Simulation summary

Task: estimate the PBEsol result for barium aluminum gallium oxide (Ba2Al3GaO8) (P1).
Answer: m_h* (harmonic average over directions) 1.661 m₀, Voigt–Reuss–Hill shear modulus 37.94 GPa, Hill Young's modulus E_H 99.01 GPa, maximum zone-centre phonon frequency ω_max of the modelled cell 901.9 cm-1, ΔE_mix vs. Ama2 BaAl2O4 and Ama2 BaGa2O4 2.848 meV atom⁻¹ and Poisson's ratio (Voigt–Reuss–Hill average) 0.305

Q: What does TM give for calcium tin selenide (Ca3SnSe4) (Cmmm)?
A: The m_h* (harmonic average over directions) is 0.784 m₀.

Task: estimate the r2SCAN+SOC result for RbK2ScBr6 (R3) (remark: doubtful).
Answer: m_h* (harmonic average over directions) 8.925 m₀

Q: What does PBEsol+D3(BJ) give for ZnCdN4F4 (C2/m) (remark: doubtful)?
A: The m_h* (harmonic average over directions) is 3.422 m₀.

Task: estimate the r2SCAN result for Mg2Si2P3Sb (C2).
Answer: m_h* (harmonic average over directions) 0.320 m₀

Task: estimate the r2SCAN result for BaFeSO6 (P312) (remark: doubtful).
Answer: m_h* (harmonic average over directions) 3.051 m₀

Q: What does PBEsol+D3(BJ)+U give for C2MgN2S2 (P21/c)?
A: The m_h* (harmonic average over directions) is 2.177 m₀.

Task: estimate the HSE06 result for Li2CdSiTe4 (I-42m) (remark: doubtful).
Answer: m_h* (harmonic average over directions) 0.430 m₀

Task: estimate the r2SCAN+D3(BJ)-ATM result for strontium lutetium silver fluoride (Sr2LuAgF8) (I4/mmm) (remark: doubtful).
Answer: m_h* (harmonic average over directions) 7.887 m₀

Task: estimate the PBEsol result for CaBeSbH (P3m1).
Answer: m_h* (harmonic average over directions) 0.477 m₀, Voigt–Reuss–Hill shear modulus 43.68 GPa, Hill Young's modulus E_H 104.2 GPa, elastic stiffness coefficient c11 139.2 GPa and elastic stiffness coefficient c12 32.91 GPa

Q: What does r2SCAN give for Rb2ZnSiTe4 (I-42m)?
A: The m_h* (harmonic average over directions) is 0.721 m₀.

Q: What does r2SCAN give for calcium strontium arsenide (CaSr2As2) (P-3m1)?
A: The m_h* (harmonic average over directions) is 0.341 m₀.

Task: estimate the MVS result for LiScSeTe (P3m1).
Answer: m_h* (harmonic average over directions) 0.359 m₀

Q: What does WC give for strontium beryllium phosphide (SrBe2P2) (I4/mmm)?
A: The m_h* (harmonic average over directions) is 0.207 m₀.

Task: estimate the r2SCAN result for hafnium palladium platinum germanide (Hf4PdPt3Ge4) (P-43m).
Answer: m_h* (harmonic average over directions) 0.334 m₀

Task: estimate the rVV10 result for La3Tl3SeS2Te3 (Cm).
Answer: m_h* (harmonic average over directions) 0.346 m₀

Q: What does r2SCAN+rVV10 give for Rb2K2Ag2AsP (Pm) (remark: doubtful)?
A: The m_h* (harmonic average over directions) is 3.021 m₀.

Q: What does PBEsol+U give for KLaTi2O6 (C2/m) (remark: doubtful)?
A: The m_h* (harmonic average over directions) is 1.481 m₀.

Q: What does PBEsol give for Ag2Hg2P2Se7S (P1)?
A: The m_h* (harmonic average over directions) is 0.768 m₀, the Voigt–Reuss–Hill shear modulus is 16.49 GPa, the Hill Young's modulus E_H is 42.73 GPa, the maximum zone-centre phonon frequency ω_max of the modelled cell is 470.0 cm-1, the ΔE_mix vs. Pc AgHgPS4 and Pc AgHgPSe4 is 2.744 meV atom⁻¹ and the Poisson's ratio (Voigt–Reuss–Hill average) is 0.295.

Task: estimate the LDA result for potassium magnesium tin sulfide (K2MgSnS4) (I-42m).
Answer: m_h* (harmonic average over directions) 1.000 m₀

Q: What does PBEsol+D3(BJ) give for KHBrI (Pm) (remark: doubtful)?
A: The m_h* (harmonic average over directions) is 0.813 m₀.

Task: estimate the HISS result for barium strontium zirconium oxide (BaSrZr2O6) (Imm2) (remark: doubtful).
Answer: m_h* (harmonic average over directions) 2.051 m₀

Q: What does r2SCAN+rVV10 give for HfTiSe3S (C2) (remark: doubtful: the gap is so narrow that the bands may be inverted)?
A: The m_h* (harmonic average over directions) is 0.226 m₀.

Q: What does r2SCAN+D3(BJ) give for Ge3S5Se (Cm) (remark: doubtful)?
A: The m_h* (harmonic average over directions) is 0.491 m₀.

Task: estimate the PBEsol result for magnesium indium aluminum selenide (MgInAlSe4) (I-4) (remark: doubtful).
Answer: m_h* (harmonic average over directions) 1.306 m₀

Q: What does r2SCAN give for Sc2Se3 (scandium sesquiselenide) (C2/m)?
A: The m_h* (harmonic average over directions) is 0.712 m₀.

Task: estimate the r2SCAN result for lithium mercury telluride (Li2HgTe2) (I4/mmm).
Answer: m_h* (harmonic average over directions) 0.486 m₀ and optical transition energy (median) 4.463 eV

Task: estimate the optB86b-vdW result for Sc4Cu4O4SSe3 (P4mm) (remark: doubtful).
Answer: m_h* (harmonic average over directions) 0.580 m₀

Q: What does SG4 give for ordered Mg0.5Zn0.5Se (R-3m) (remark: doubtful)?
A: The m_h* (harmonic average over directions) is 0.519 m₀.

Task: estimate the r2SCAN result for BeCd2S2Se (Imm2).
Answer: m_h* (harmonic average over directions) 0.396 m₀, Voigt–Reuss–Hill shear modulus 23.77 GPa, Hill Young's modulus E_H 63.71 GPa, Poisson's ratio (Voigt–Reuss–Hill average) 0.341 and v_L (polycrystal) 4.591 km/s

Q: What does MS2 give for sodium zinc arsenide (Na4ZnAs2) (R-3m)?
A: The m_h* (harmonic average over directions) is 0.761 m₀.

Q: What does PBEsol+D3 give for CaSrSeTe (R3m)?
A: The m_h* (harmonic average over directions) is 0.360 m₀.